Computed values

PBE predicts that B2 TiCu (Pm-3m) (CsCl-type starting geometry) has a Fermi-surface average of vF of 3.009 10⁵ m/s, a maximum local spin moment of 0.500 μB and a ΔE relative to the CuPt-type structure of -167.0 meV per atom. AM05 gives cubic Au3Cd (Pm-3m) (at 3 GPa) (remark: doubtful) a Fermi-surface average of vF of 11.02 10⁵ m/s. LDA predicts that L12 YAl3 (Pm-3m) (remark: doubtful) has a Fermi-surface average of vF of 8.113 10⁵ m/s. LAK predicts that trigonal Hg2AsCl (P3m1) (remark: doubtful) has a Fermi-surface average of vF of 3.177 10⁵ m/s.